Relaxed structures from a DFT study of C on In's site at the In core of the 30° Shockley partial in InP (F-43m)

They can include metastable forms and reference structures, such as a clean host or a free molecule. Learned potentials proposed many of the starting structures, and made any amorphous part.

The defect in the dipole's cell (CIn287P288, charge +3), relaxed in r2SCAN:
576
Lattice="22.3452 -20.4671 0.9988 21.172 20.4671 -0.9253 0 0 16.707" pbc="T T T"
P 13.006 9.79 -0.407
P 27.515 9.782 -0.254
In 15.428 10.643 -0.282
In 29.919 10.622 -0.334
P 15.457 13.218 -0.264
P 17.893 6.394 -0.228
P 25.143 6.377 -0.19
In 20.311 7.231 -0.192
In 27.538 7.236 -0.246
P 20.283 9.787 -0.211
In 22.696 10.631 -0.205
P 22.698 13.187 -0.168
In 25.105 14.036 -0.201
In 17.888 14.052 -0.182
P 22.814 2.968 -0.102
In 25.208 3.827 -0.126
P 17.944 16.617 -0.091
P 25.127 16.59 -0.12
In 20.377 17.472 -0.067
In 15.864 0.441 0.038
In 22.968 0.417 0.042
P 13.526 -0.483 0.141
In 20.713 -2.982 0.176
P 32.919 -3.766 0.342
In 13.553 -3.038 0.293
In 28.031 -2.969 0.256
P 30.52 -7.23 0.39
In 11.181 -6.571 0.484
In 32.934 -6.361 0.483
P 11.231 -4.057 0.494
P 8.746 -7.304 0.622
In 6.348 -3.015 0.736
In 35.266 -2.846 0.828
P 6.382 -0.451 0.87
In 4.048 0.464 0.988
P 42.882 -0.431 1.092
In 40.487 0.439 1.154
P 4.404 2.998 1.242
P 35.131 -0.16 1.349
In 6.86 3.828 1.303
P 6.921 6.387 1.42
In 35.901 3.784 1.488
P 35.927 6.343 1.545
P 9.972 -0.642 1.63
In 9.361 7.199 1.617
C 33.553 0.73 1.679
P 33.566 2.568 1.687
P 11.893 2.918 1.717
In 31.167 7.243 1.711
P 31.149 9.787 1.734
In 11.796 10.664 1.663
In 14.303 3.824 1.845
P 14.244 6.384 1.763
P 28.765 6.403 1.834
In 16.665 7.236 1.849
P 16.649 9.8 1.815
In 26.309 10.631 1.842
In 28.79 3.862 1.883
P 21.523 6.38 1.905
In 23.93 7.23 1.897
P 23.903 9.783 1.883
In 19.072 10.638 1.874
P 19.087 13.2 1.907
P 26.306 13.184 1.874
In 21.506 14.047 1.927
P 31.95 -0.139 1.979
P 19.186 2.978 1.957
P 26.424 2.967 1.966
In 21.595 3.827 1.974
P 21.557 16.606 2.015
In 23.973 17.468 1.993
P 24.228 -0.437 2.127
In 12.243 0.406 2.143
In 19.361 0.429 2.14
In 26.626 0.42 2.102
In 21.942 -16.607 2.243
P 16.96 -0.427 2.187
P 19.521 -17.475 2.29
P 22.01 -14.049 2.331
In 24.433 -13.193 2.338
In 22 -6.393 2.34
P 21.947 -3.835 2.267
In 17.109 -2.98 2.3
In 24.359 -2.991 2.278
In 17.173 -13.232 2.388
P 17.188 -10.673 2.421
P 24.466 -10.629 2.371
In 19.602 -9.804 2.372
In 26.889 -9.773 2.418
P 19.587 -7.247 2.357
P 26.91 -7.195 2.388
In 14.758 -6.406 2.445
P 14.716 -3.851 2.407
P 29.365 -3.713 2.364
In 31.815 -2.819 2.411
In 29.338 -6.321 2.461
In 9.964 -3.108 2.475
P 31.728 -10.686 2.561
In 12.381 -9.825 2.562
P 12.363 -7.28 2.606
P 34.161 -7.215 2.595
In 7.538 -6.447 2.716
In 36.579 -6.351 2.789
P 7.561 -3.896 2.774
In 7.816 0.423 2.8
P 36.607 -3.751 2.854
In 39.076 -2.979 2.987
P 2.941 -0.438 3.091
In 0.552 0.439 3.142
P 39.183 -0.413 3.193
In 36.805 0.518 3.304
P 8.133 2.924 3.376
P 37.096 3.033 3.586
In 34.779 7.246 3.646
In 10.593 3.719 3.745
In 32.38 3.787 3.732
P 10.585 6.306 3.727
P 32.396 6.34 3.75
In 13.001 7.209 3.833
P 13.005 9.789 3.77
In 29.935 10.637 3.827
P 17.885 6.381 3.949
In 27.546 7.246 3.925
P 27.527 9.794 3.92
In 15.423 10.658 3.885
P 15.438 13.237 3.891
P 15.528 2.97 3.97
P 29.999 3.004 3.975
In 17.952 3.822 4.028
In 25.211 3.833 4.044
P 25.151 6.383 3.984
In 20.303 7.229 3.987
P 20.283 9.788 3.965
In 22.697 10.637 3.973
P 22.711 13.197 4.006
In 17.873 14.054 3.989
In 25.123 14.053 3.975
In 30.308 0.489 4.068
P 22.82 2.971 4.07
P 17.922 16.62 4.074
P 25.184 16.614 4.054
In 20.355 17.469 4.106
P 20.608 -0.433 4.213
P 27.917 -0.428 4.176
In 15.667 0.424 4.236
In 23.003 0.422 4.2
P 23.123 -17.473 4.327
In 25.551 -16.612 4.334
In 20.73 -2.986 4.348
In 18.348 -16.591 4.385
P 25.627 -14.054 4.43
In 20.807 -13.19 4.422
P 23.23 -7.228 4.433
In 18.383 -6.395 4.446
P 18.329 -3.841 4.379
P 25.611 -3.824 4.378
In 28.03 -2.981 4.417
P 13.227 -0.439 4.367
P 18.389 -14.044 4.468
In 28.054 -13.211 4.497
P 20.821 -10.635 4.458
P 28.092 -10.644 4.516
In 16.003 -9.808 4.518
In 23.24 -9.787 4.453
P 15.98 -7.258 4.514
In 25.65 -6.387 4.46
In 13.479 -2.989 4.473
P 13.603 -10.684 4.611
In 30.518 -9.803 4.626
P 30.535 -7.218 4.569
P 33 -3.74 4.565
In 11.118 -6.364 4.667
In 32.951 -6.346 4.66
P 11.061 -3.775 4.685
P 8.742 -7.278 4.793
In 6.432 -3.006 4.903
In 35.442 -3.012 5.01
P 6.718 -0.445 4.993
In 4.272 0.424 5.128
P 42.816 -0.434 5.26
In 40.426 0.443 5.312
P 35.729 -0.46 5.416
P 4.438 2.978 5.405
In 6.881 3.81 5.46
P 6.93 6.375 5.581
In 35.981 3.954 5.696
P 35.98 6.478 5.745
In 9.362 7.197 5.783
In 11.792 10.659 5.839
In 33.577 0.654 5.871
P 11.842 2.883 5.925
P 33.574 3.135 5.892
P 14.23 6.36 5.944
In 31.171 7.223 5.854
P 31.151 9.774 5.887
In 14.274 3.793 6.033
P 28.767 6.395 6.003
In 16.653 7.226 6.021
P 16.641 9.794 5.982
In 19.065 10.634 6.048
In 26.307 10.626 6.015
P 19.192 2.979 6.129
P 26.421 2.966 6.137
In 21.599 3.827 6.146
In 28.788 3.855 6.072
P 21.525 6.381 6.08
In 23.932 7.228 6.071
P 23.901 9.781 6.058
P 19.083 13.198 6.074
P 26.299 13.177 6.055
In 21.503 14.047 6.097
In 23.975 17.477 6.15
P 21.558 16.608 6.177
P 16.979 -0.436 6.282
P 24.227 -0.436 6.295
P 31.395 -0.445 6.266
In 19.373 0.429 6.271
In 26.628 0.421 6.253
In 21.925 -16.61 6.419
P 21.949 -3.829 6.447
In 24.361 -2.989 6.45
P 19.503 -17.477 6.462
P 21.996 -14.055 6.504
In 24.417 -13.2 6.515
P 24.446 -10.642 6.545
P 19.595 -7.227 6.539
In 22.008 -6.385 6.518
P 14.716 -3.861 6.531
P 29.259 -3.832 6.543
In 17.108 -2.988 6.453
In 17.223 -13.166 6.575
P 17.211 -10.622 6.608
In 19.623 -9.779 6.553
In 26.869 -9.805 6.597
P 26.866 -7.241 6.564
In 14.764 -6.414 6.599
In 29.287 -6.403 6.643
In 31.684 -3.004 6.609
In 12.106 0.398 6.564
P 31.726 -10.689 6.732
In 12.381 -9.833 6.69
P 12.366 -7.289 6.691
P 34.161 -7.223 6.778
In 7.532 -6.462 6.901
In 9.928 -3.107 6.914
In 36.594 -6.413 7.001
P 7.529 -3.915 6.994
P 36.65 -3.841 7.106
In 39.093 -3.005 7.188
P 2.967 -0.426 7.178
In 7.671 0.437 7.228
In 0.57 0.437 7.255
P 39.28 -0.444 7.426
In 36.929 0.484 7.546
P 8.085 2.957 7.577
P 9.928 -0.633 7.739
P 37.105 3.023 7.757
In 34.774 7.316 7.847
In 10.558 3.735 7.94
P 10.571 6.317 7.905
P 13.003 9.784 7.946
In 32.331 3.945 7.998
P 32.368 6.471 7.969
In 12.993 7.207 8.009
In 29.925 10.612 7.99
P 15.559 2.975 8.143
P 17.891 6.398 8.124
In 27.546 7.232 8.101
P 20.279 9.791 8.142
P 27.52 9.778 8.093
In 15.43 10.626 8.071
P 15.461 13.195 8.091
P 22.814 2.967 8.246
P 29.996 3.002 8.158
In 17.969 3.843 8.199
In 25.209 3.822 8.225
P 25.149 6.373 8.158
In 20.31 7.233 8.163
In 22.694 10.633 8.15
P 22.692 13.19 8.185
In 17.889 14.038 8.172
In 25.102 14.036 8.152
P 25.12 16.591 8.234
In 30.138 0.469 8.323
P 17.956 16.601 8.264
In 20.385 17.467 8.289
P 27.787 -0.454 8.383
P 20.566 -0.427 8.389
In 15.867 0.441 8.39
In 22.973 0.416 8.367
P 23.127 -17.477 8.491
In 25.558 -16.621 8.493
In 20.715 -2.979 8.521
P 13.527 -0.483 8.494
In 18.349 -16.597 8.571
P 25.627 -14.063 8.595
P 18.399 -14.047 8.649
In 20.813 -13.195 8.605
P 20.823 -10.641 8.637
In 23.238 -9.797 8.634
P 23.218 -7.24 8.612
In 18.374 -6.38 8.625
In 25.634 -6.404 8.641
P 18.308 -3.825 8.557
P 25.58 -3.844 8.558
In 13.555 -3.038 8.644
In 27.993 -3.007 8.603
In 28.058 -13.233 8.666
P 28.088 -10.665 8.691
In 15.997 -9.778 8.701
P 15.965 -7.228 8.697
P 30.525 -7.244 8.749
P 32.976 -3.769 8.749
P 13.582 -10.61 8.798
In 30.514 -9.824 8.806
In 11.184 -6.572 8.831
In 32.944 -6.366 8.847
P 11.232 -4.058 8.844
P 8.75 -7.311 8.961
In 6.345 -3.019 9.09
In 35.416 -2.974 9.187
P 6.375 -0.453 9.223
In 4.037 0.46 9.342
P 42.927 -0.439 9.441
In 40.543 0.434 9.503
P 35.637 -0.416 9.582
P 4.398 2.994 9.595
In 6.854 3.822 9.657
P 6.916 6.38 9.774
In 35.96 3.931 9.867
P 35.982 6.463 9.909
P 9.969 -0.644 9.984
In 9.356 7.189 9.97
In 11.791 10.647 10.018
P 11.891 2.916 10.07
P 33.547 3.156 10.076
P 14.243 6.381 10.117
In 31.14 7.302 10.066
P 31.141 9.835 10.084
In 14.302 3.822 10.198
P 28.763 6.399 10.188
In 16.664 7.234 10.205
In 23.938 7.225 10.249
P 16.646 9.798 10.177
P 23.908 9.78 10.233
In 19.069 10.636 10.231
In 26.315 10.63 10.192
P 26.308 13.182 10.224
P 19.191 2.979 10.309
P 26.42 2.968 10.321
In 21.6 3.824 10.329
In 28.795 3.852 10.259
P 21.529 6.379 10.257
P 19.083 13.197 10.268
In 21.502 14.046 10.285
P 31.305 -0.456 10.435
P 21.552 16.606 10.379
In 23.969 17.467 10.351
P 16.97 -0.422 10.539
P 24.175 -0.447 10.476
In 12.242 0.404 10.496
In 19.375 0.43 10.491
In 26.556 0.419 10.452
In 33.538 0.678 10.498
P 19.526 -17.48 10.639
In 21.943 -16.616 10.596
P 21.932 -3.836 10.618
In 24.34 -2.998 10.628
P 22.006 -14.061 10.684
In 17.221 -13.171 10.747
In 24.426 -13.213 10.692
P 24.445 -10.654 10.724
In 19.621 -9.783 10.726
P 26.856 -7.254 10.741
P 19.589 -7.232 10.71
In 21.999 -6.391 10.693
P 29.233 -3.848 10.72
In 17.115 -2.975 10.652
P 17.21 -10.626 10.776
In 26.866 -9.817 10.771
In 14.762 -6.395 10.799
In 29.275 -6.417 10.816
P 14.72 -3.842 10.76
In 9.964 -3.111 10.827
In 31.649 -2.998 10.773
P 31.723 -10.699 10.916
In 12.382 -9.804 10.921
P 12.365 -7.261 10.96
P 34.161 -7.238 10.958
In 7.545 -6.459 11.064
P 7.562 -3.905 11.125
In 36.594 -6.42 11.171
In 7.811 0.42 11.154
P 36.652 -3.85 11.259
In 39.101 -3.02 11.359
P 2.939 -0.439 11.453
In 0.548 0.434 11.515
P 39.342 -0.464 11.578
In 36.988 0.42 11.656
P 8.13 2.921 11.73
P 37.115 2.979 11.908
In 34.785 7.29 12.014
In 10.59 3.716 12.098
P 10.582 6.303 12.082
P 13.004 9.782 12.127
In 32.337 4.009 12.17
P 32.357 6.519 12.154
In 12.999 7.204 12.188
In 29.937 10.641 12.199
P 15.53 2.97 12.324
P 30.016 2.987 12.334
P 17.888 6.38 12.304
P 25.157 6.38 12.34
In 20.306 7.226 12.339
In 27.552 7.25 12.281
P 20.285 9.785 12.319
P 27.529 9.797 12.275
In 15.423 10.646 12.258
In 22.7 10.635 12.325
P 15.441 13.222 12.288
In 25.126 14.051 12.328
P 22.824 2.97 12.429
In 17.954 3.82 12.382
In 25.216 3.828 12.409
P 22.714 13.195 12.36
In 17.874 14.044 12.36
P 25.186 16.612 12.409
In 30.08 0.43 12.511
P 17.921 16.607 12.466
In 20.352 17.464 12.477
P 27.732 -0.462 12.572
P 20.61 -0.432 12.576
In 15.673 0.424 12.59
In 23.005 0.421 12.574
P 23.119 -17.479 12.686
In 18.346 -16.608 12.74
In 25.548 -16.62 12.691
P 25.561 -3.852 12.735
P 18.331 -3.834 12.736
In 20.733 -2.984 12.707
P 13.231 -0.436 12.721
P 18.397 -14.055 12.82
P 25.622 -14.063 12.787
In 20.811 -13.2 12.779
P 20.816 -10.644 12.813
In 23.232 -9.8 12.809
P 23.209 -7.243 12.789
In 18.389 -6.387 12.803
In 25.625 -6.41 12.817
In 13.482 -2.987 12.828
In 27.97 -3.011 12.777
In 28.05 -13.222 12.855
P 28.085 -10.657 12.872
In 16.013 -9.786 12.877
P 15.985 -7.24 12.871
P 30.523 -7.242 12.922
P 32.973 -3.767 12.901
P 13.611 -10.645 12.973
In 30.512 -9.821 12.984
In 11.12 -6.36 13.025
In 32.939 -6.36 13.015
P 11.063 -3.771 13.04
P 8.743 -7.275 13.153
In 6.435 -3.012 13.256
In 35.425 -3.015 13.345
P 6.718 -0.449 13.349
In 4.272 0.421 13.488
In 33.526 0.65 13.642
P 35.747 -0.474 13.739
P 42.823 -0.441 13.651
In 40.431 0.432 13.737
P 4.438 2.976 13.764
In 6.881 3.809 13.816
P 6.929 6.374 13.939
In 35.971 3.921 14
P 35.984 6.452 14.085
In 9.362 7.197 14.14
P 33.578 3.098 14.197
In 11.793 10.661 14.194
P 11.842 2.883 14.278
P 14.231 6.359 14.299
In 31.161 7.255 14.29
P 16.646 9.788 14.348
P 31.147 9.799 14.281
In 14.275 3.792 14.387
In 28.8 3.863 14.402
P 21.527 6.379 14.434
P 28.763 6.405 14.369
In 16.655 7.221 14.379
In 23.934 7.227 14.424
P 23.903 9.779 14.411
In 19.07 10.63 14.405
In 26.308 10.626 14.371
P 19.09 13.193 14.438
P 26.3 13.177 14.409
P 19.193 2.977 14.484
P 26.431 2.969 14.506
In 21.6 3.825 14.504
In 21.509 14.044 14.454
P 21.564 16.604 14.54
In 23.979 17.476 14.506
P 16.981 -0.436 14.64
P 31.434 -0.409 14.561
In 19.375 0.428 14.632
P 24.216 -0.436 14.69
In 26.613 0.423 14.688
P 19.506 -17.484 14.824
In 21.926 -16.614 14.78
P 21.946 -3.831 14.81
In 17.109 -2.987 14.811
In 24.357 -2.99 14.82
P 21.995 -14.059 14.865
In 17.221 -13.175 14.918
In 24.415 -13.202 14.872
P 24.443 -10.645 14.902
In 19.622 -9.783 14.908
P 19.593 -7.23 14.897
P 26.86 -7.243 14.917
In 22.006 -6.387 14.878
P 14.717 -3.859 14.888
P 29.238 -3.832 14.884
In 31.643 -2.955 14.903
In 12.107 0.398 14.917
P 17.211 -10.629 14.961
In 26.865 -9.807 14.95
In 14.764 -6.411 14.958
In 29.279 -6.401 14.986
P 31.726 -10.689 15.093
In 12.382 -9.826 15.058
P 12.366 -7.282 15.052
P 34.158 -7.222 15.132
In 7.534 -6.462 15.26
P 7.531 -3.915 15.349
In 9.929 -3.106 15.269
In 36.575 -6.367 15.373
P 36.595 -3.776 15.498
P 2.97 -0.427 15.542
In 39.058 -2.985 15.553
In 0.573 0.436 15.632
In 7.675 0.438 15.58
P 39.158 -0.422 15.822
In 36.749 0.489 15.936
P 8.088 2.958 15.932
P 9.93 -0.633 16.093
P 37.094 3.009 16.084
In 34.77 7.275 16.19
In 10.56 3.738 16.294
In 32.396 3.793 16.349
P 10.575 6.32 16.26
P 32.396 6.354 16.35
In 12.996 7.211 16.364
P 15.558 2.975 16.497
P 30.007 3.018 16.505
In 17.968 3.84 16.554
In 30.322 0.507 16.675
P 20.563 -0.429 16.756
P 27.929 -0.415 16.77
P 23.131 -17.477 16.852
In 18.345 -16.606 16.925
In 25.56 -16.617 16.851
P 18.307 -3.832 16.915
P 25.614 -3.822 16.919
P 18.389 -14.057 16.999
P 25.629 -14.058 16.952
In 20.805 -13.196 16.961
In 28.059 -13.226 17.022
P 28.089 -10.656 17.046
P 20.823 -10.641 16.992
In 23.24 -9.789 16.991
P 23.232 -7.23 16.969
In 18.37 -6.388 16.982
In 25.651 -6.384 16.999
In 15.991 -9.796 17.055
P 15.962 -7.243 17.052
P 13.581 -10.645 17.153
In 30.512 -9.813 17.162
